RuNbO4 [Cmmm] by PBE -> formation energy -1.84 eV atom⁻¹
In4Ga2P3As3 [Cm], -0.75% uniaxial strain along [001] by PBEsol -> distance from P to its farthest first-shell neighbor 2.553 Å, ⟨ε⊥⟩ 0.199 %
InTe, isolated sheet, on the lattice of InSe by PBE -> ionization potential 4.98 eV
VPtNi [C2/c], +1.2% biaxial strain in the (001) plane by SevenNet-0 (machine-learned potential) -> energy relative to the unstrained structure 4.013 meV per atom, average in-plane normal stress (+ tensile, − compressive) 3.970 GPa